Computed values

With HSE06 hybrid DFT, we obtain for a neutral H interstitial defect (Hᵢ) in Sn₂ZnCa₄ in R3̄m, #166 (28-site supercell, all Δμ = 0 relative to the elemental phases) (remark: doubtful: it includes the strain energy of another functional's geometry) an energy of formation of 0.43 eV.

With SevenNet-0 (machine-learned potential), we obtain for a neutral As-on-Ga antisite (next to 1 As and 3 P) in Ga3Al5P4As4 in R3m (48-atom cell, from the pure elements) an energy of formation of 1.33 eV.

Calculations on a neutral Sc monovacancy (VSc) (13-fold site) in Sc₈Se in P6̄2m, #189 (27-atom simulation cell, Se-rich chemical potentials) with vdW-DF3-opt2 (remark: doubtful: it includes the strain energy of another functional's geometry) yield an energy of formation of 1.77 eV.

With r2SCAN meta-GGA, we obtain for a neutral Al-on-Ga antisite in Sr2GaAl7 in P-4m2 (40-atom cell, from the pure elements) an energy of formation of 0.21 eV.

Calculations on a neutral Sb monovacancy (VSb) in Ti₂SbS in R3m, #160 (52-site supercell, all Δμ = 0 relative to the elemental phases) with DFT-LDA (remark: doubtful: it includes the strain energy of another functional's geometry) yield an energy of formation of 2.42 eV.

Calculations on neutral As on the In site (AsIn) (site 1 of 4) in In₆NP₄As in R3, #146 (24-site supercell, all Δμ = 0 relative to the elemental phases) with DFT (PBEsol) yield an energy of formation of 1.52 eV.

With WC, we obtain for a neutral Ba monovacancy (VBa) (site 1 of 2) in CaBa₃F₈ in I4/mmm, #139 (24-site supercell, all Δμ = 0 relative to the elemental phases) an energy of formation of 13.76 eV.

With DFT-LDA, we obtain for a neutral Si monovacancy (VSi) in Ni₂YSiP in I4mm, #107 (25-site supercell, all Δμ = 0 relative to the elemental phases) (remark: doubtful: it includes the strain energy of another functional's geometry) an energy of formation of 3.30 eV.

Calculations on a neutral Al-on-Hf antisite in Hf2GaAl3 in R-3m (24-atom cell, from the pure elements) with WC (remark: doubtful: it includes the strain energy of another functional's geometry) yield an energy of formation of 1.76 eV.

Calculations on neutral Sr on the La site (SrLa) in Cu₂LaSrAs₂ in P3̄m1, #164 (24-site supercell, all Δμ = 0 relative to the elemental phases) with DFT (PBEsol) yield an energy of formation of 0.68 eV.

Calculations on a neutral Sb monovacancy (VSb) in SnY₈Sb₃Te₄ in R3̄m, #166 (32-site supercell, all Δμ = 0 relative to the elemental phases) with DFT (PBEsol) yield an energy of formation of 3.50 eV.

Calculations on a neutral Nb monovacancy (VNb) in NbNiO₄ in I4₁md, #109 (36-site supercell, all Δμ = 0 relative to the elemental phases) with DFT (PBEsol) (remark: doubtful) yield an energy of formation of 13.68 eV.

Calculations on a neutral Sn monovacancy (VSn) (site 1 of 5) in Sn₅Cu₃Au₃Pd in Cm, #8 (36-site supercell, all Δμ = 0 relative to the elemental phases) with HSE06 hybrid DFT (remark: doubtful: it includes the strain energy of another functional's geometry) yield an energy of formation of 1.36 eV.

With HSE06 hybrid DFT, we obtain for neutral vanadium on the Mo site (site 2 of 3) in VMo₃Se₃Te₅ in P3m1, #156 (36-site supercell, all Δμ = 0 relative to the elemental phases) (remark: doubtful: it includes the strain energy of another functional's geometry) an energy of formation of -0.17 eV.

With HSE06 hybrid DFT, we obtain for a neutral Mo monovacancy (VMo) in NiMo₂Ti₃ in P4/mmm, #123 (24-site supercell, all Δμ = 0 relative to the elemental phases) (remark: doubtful: it includes the strain energy of another functional's geometry) an energy of formation of 1.84 eV.

With DFT (PBEsol), we obtain for a neutral Pd monovacancy (VPd) in Ga₄Pd₃Pt in R3, #146 (32-site supercell, all Δμ = 0 relative to the elemental phases) an energy of formation of 1.67 eV.

Calculations on a neutral In monovacancy (VIn) (next to 3 In and 2 Zn) in In₆ZnBa in P4/mmm, #123 (32-site supercell, all Δμ = 0 relative to the elemental phases) with SevenNet-0 (machine-learned potential) yield an energy of formation of 0.55 eV.

Calculations on neutral Cu on the As site (CuAs) in CuCaAs in I4₁md, #109 (30-site supercell, all Δμ = 0 relative to the elemental phases) with PET-OMat-S (machine-learned potential) yield an energy of formation of 2.56 eV.

With r2SCAN+rVV10, we obtain for neutral Cr on the Nb site (CrNb) in MnCrNb₂ in P4/mmm, #123 (32-site supercell, all Δμ = 0 relative to the elemental phases) an energy of formation of 1.00 eV.

With r2SCAN meta-GGA, we obtain for a neutral S monovacancy (VS) (next to 1 Cd, 2 Hg and 1 Zn) in ZnHgCd₂S₄ in P1, #1 (32-site supercell, all Δμ = 0 relative to the elemental phases) an energy of formation of 1.94 eV.

Calculations on a neutral H monovacancy (VH) in LaOH in R3̄m, #166 (24-site supercell, all Δμ = 0 relative to the elemental phases) with MACE-MPA-0 (machine-learned potential) yield an energy of formation of 1.24 eV.

Calculations on a neutral Sn-on-Zn antisite (site 2 of 3) in CdZn3SnO6 in R3m (33-atom cell, from the pure elements) with DFT-LDA (remark: doubtful: it includes the strain energy of another functional's geometry) yield an energy of formation of -0.59 eV.

With r2SCAN+SOC, we obtain for a neutral Bi vacancy in Ti6InBi in Pm-3 (32-atom cell, from the pure elements) an energy of formation of 3.76 eV.

Calculations on a neutral Pd monovacancy (VPd) (8-fold site) in Pd₄Ti₃ in R3̄, #148 (28-atom simulation cell, Ti-rich chemical potentials) with r2SCAN meta-GGA yield an energy of formation of 0.50 eV.

Calculations on neutral Pt on the Te site (PtTe) in PtSTe in C2/m, #12 (36-site supercell, all Δμ = 0 relative to the elemental phases) with r2SCAN meta-GGA (remark: doubtful: it includes the strain energy of another functional's geometry) yield an energy of formation of 1.15 eV.

Calculations on neutral Sc on the Y site (ScY) in InSc₃Y₂N₆ in P2/m, #10 (24-site supercell, all Δμ = 0 relative to the elemental phases) with PET-OMAD-S+D3(BJ) (machine-learned potential) yield an energy of formation of -0.48 eV.

Calculations on a neutral Pt monovacancy (VPt) (next to 5 Pt and 5 Ti) in Pt₅Ti₃ in P4/mmm, #123 (32-atom simulation cell, Pt-rich chemical potentials) with MACE-MPA-0 (machine-learned potential) yield an energy of formation of 1.60 eV.

With r2SCAN+rVV10, we obtain for a neutral Al vacancy in SnAl2O4 in Ama2 (42-atom cell, from the pure elements) an energy of formation of 9.33 eV.

With HSE06 hybrid DFT, we obtain for a neutral Al monovacancy (VAl) (site 3 of 4) in Al₈Mg₃Ca in P3m1, #156 (36-site supercell, all Δμ = 0 relative to the elemental phases) (remark: doubtful: it includes the strain energy of another functional's geometry) an energy of formation of 0.73 eV.

Calculations on neutral La on the Ag site (LaAg) in AgPd₂La₃ in R3̄c, #167 (24-site supercell, all Δμ = 0 relative to the elemental phases) with r2SCAN meta-GGA yield an energy of formation of 1.01 eV.

Calculations on a neutral N vacancy (3-fold site) in AlB4N5 in I-4 (30-atom cell, from the pure elements) with DFT (PBEsol) yield an energy of formation of 5.68 eV.

With r2SCAN+D3(BJ)-ATM, we obtain for neutral Ag on the Au site (AgAu) (site 4 of 4) in Ag₄Au₇Pd in P1̄, #2 (24-site supercell, all Δμ = 0 relative to the elemental phases) (remark: doubtful: it includes the strain energy of another functional's geometry) an energy of formation of -0.05 eV.